Computed values

Cd2ZnSe2Te in I-4m2 by DFT-PBEsol => elastic stiffness constant C<sub>13</sub> 44.33 GPa, elastic stiffness constant C<sub>33</sub> 65.15 GPa, elastic stiffness constant C<sub>44</sub> 22.24 GPa, ν (Hill average) 0.350, aggregate compressional wave velocity V<sub>P</sub> 3.605 km s⁻¹, polycrystalline shear wave velocity 1.732 km s⁻¹
SiC in P3m1 by DFT (LDA) => computed minimum direct band gap 2.816 eV [measured: SiC (cubic, F-43m): smallest direct gap 6.0 eV (300 K)]
lanthanum silver silicide LaAg<sub>4</sub>Si<sub>2</sub> in No. 139 by DFT-r2SCAN => atomic volume 19.1 Å3/atom
Ba<sub>3</sub>Na<sub>3</sub>AsSb<sub>2</sub> in No. 189 by DFT-PBEsol (remark: doubtful) => ε<sub>∞</sub> (isotropic average) 9.893, directionally averaged long-wavelength refractive index 3.145
NbZrGe<sub>2</sub>Sb<sub>2</sub> in No. 99, -2% (001) biaxial strain by DFT (LDA) => computed band gap 0.00 eV
Zn<sub>3</sub>CdSSe<sub>3</sub> in No. 156 by DFT-PBEsol (remark: doubtful) => low-frequency dielectric constant 10.3
yttrium scandium gold oxide YScAu<sub>2</sub>O<sub>6</sub> in No. 10 by rMS-RPBEl (remark: doubtful: it includes the strain energy of another functional's geometry) => formation enthalpy -1.65 eV per atom
Mg<sub>2</sub>Y<sub>2</sub>Ag<sub>3</sub>Au intermetallic in No. 107 by PET-OMAD-S (machine-learned potential) => incompressibility 68 GPa
magnesium zinc sulfide MgZnS<sub>2</sub> in No. 115, +1% (001) biaxial strain by DD-r²SCANH => computed band gap 4.42 eV
zirconium sulfide ZrS<sub>2</sub> in No. 166, +1% (0001) biaxial strain by v2-sregTM => computed band gap 1.00 eV [measured: ZrS2 (P-3m1): band gap 1.68 eV (n-type)]
PdPtAuCu<sub>2</sub> intermetallic in No. 8, at a pressure of 10 GPa by vdW-DF3-opt1 => density of states N(E) averaged over approximately E<sub>F</sub> ± 0.2 eV 0.418 states/eV per atom
tungsten aluminum oxide WAlO<sub>4</sub> in No. 65, +2% biaxial strain in (001), no Poisson relaxation by DFT-r2SCAN => density of states N(E) averaged over approximately E<sub>F</sub> ± 0.2 eV 0.177 states/eV per atom, energy relative to the unstrained structure 14.93 meV atom⁻¹, half-trace of the in-plane stress tensor (compression negative) 11.47 GPa